According to r²SCAN-D4//ωB97X-D3(BJ), gaseous Al(nPr)Cl2 (name: dichloro(propyl)aluminium) has an adiabatic IE of 9.05 eV.
At the r²SCAN+rVV10 level, wurtzite AlN containing 16.7 at.% lutetium relative to total cations ((0001) film at +3% biaxial strain, one quasi-random Al40Lu8N48 cell) (remark: not checked against measurements) shows an a of 3.303 Å and a lattice parameter c of 4.912 Å.
At the r²SCAN on r²SCAN+rVV10 geometries level, an isolated slab with 6 metal-atom layers built from bulk ferroelectric Pca21 Hf0.5Zr0.5O2 in the (010) orientation (polar axis c, Hf and Zr in alternate planes, with 1 H2O taken up on each face per 27 Å² cell) (remark: the same calculation in r2SCAN+rVV10 missed its lab check) shows a surface energy γ (mean of both faces, relative to the crystal and free H2O at 0 K) of 0.8 J/m2 and an adsorption energy per H2O relative to the bare film (negative if favorable) of -1.897 eV.
According to r²SCAN+rVV10, a wurtzite Al0.67Sc0.33N(0001) thin-film capacitor with its top and bottom Pt(111) electrodes shorted together (8 cation planes thick, ordered alloy with zigzag chains of the rarer cation, fcc Pt strained to fit the film, abrupt single-domain model, with 2/3 N added for each outermost cation at its top interface, polarized away from the top interface, at the interface that the polarization points toward) (remark: not checked against measurements; an electrode reconstructed) has a distance between the film's outermost cation plane and the first electrode plane of 2.41 Å, a buckling of the first electrode layer of 0.12 Å, a Bader charge per unit area of the electrode half nearer the interface of -5.19 e/nm², a mean Bader charge on the outermost nitrogen atoms of the film of -2.17 e and a maximum N–cation rumpling at the film's termination (positive for N outward) of -0.42 Å.